Computed values

At the LDA level, monoclinic Hf3S4Se2 in Cm, No. 8 (remark: doubtful) shows an electron band mass of 0.44 m_0.